DFT results

r2SCAN run on La4Ge2C [Cmce, No. 64] finished: states at the Fermi level per eV per atom of its element (La 5d) = 0.069, states at the Fermi level per eV per atom of its element (La 4f) = 0.012, states at the Fermi level per eV per atom of its element (Ge 4s) = 0.00, states at the Fermi level per eV per atom of its element (Ge 4p) = 0.034, states at the Fermi level per eV per atom of its element (C 2p) = 0.11
r2SCAN run on Zr5Si2As2 [Cmce, No. 64] finished: interband ε2 (3 eV) = 13, interband ε2 (5 eV) = 11
r2SCAN run on TiPt4Al3 [Pmma, No. 51] finished: permittivity at 633 nm (ε1) = 0.71, permittivity at 633 nm (ε2) = 20
r²SCAN+U run on MnVO(PO4) [P-1, No. 2] finished: electron mass (at 18° from the normal to the ab plane) = 8.4 m_e, electron mass (at 19° from [110]) = 9.2 m_e
HSE06 run on Sc2Se3 (scandium sesquiselenide) [R-3, No. 148] finished: calculated least direct gap = 2.09 eV, calculated band gap with spin-orbit coupling = 1.68 eV, calculated least direct gap with spin-orbit coupling = 1.93 eV; vs experimental value: Sc2Se3 (Fddd): band gap 2.13 eV
r2SCAN run on Co3Ga [I4/mmm] finished: site moments (Ga) = -0.04 μB
r2SCAN run on Ti2PdAs2 [P6_3/mmc, No. 194] finished: resistivity times mean free path along worst axis = 56.1 ×10⁻¹⁶ Ω m²
r2SCAN run on YMg14Al [Amm2] finished: elastic constant (C11) = 83.9 GPa, elastic constant (C12) = 17.0 GPa, elastic constant (C13) = 22.2 GPa, elastic constant (C22) = 82.6 GPa, elastic constant (C23) = 30.3 GPa, elastic constant (C33) = 70.8 GPa